r2SCAN run on interstitial F in amorphous InGaZnO4 (cooled at 3 K/ps) (remark: a learned potential made the glass; not checked against measurements; a lower hop is often missed; one hop doesn't show how mobile it is) finished: site-to-site standard deviation of the lowest single-hop migration barrier of F in charge state -1 = 0.39 eV
DD-PBE0 run on chlorine interstitial defect in a-Ga-Zn-O, Ga/Zn = 5/1 (remark: a learned potential made the glass; not checked against measurements; a lower hop is often missed; one hop doesn't show how mobile it is) finished: site-to-site standard deviation of the lowest single-hop migration barrier of Cl in charge state -1 = 0.51 eV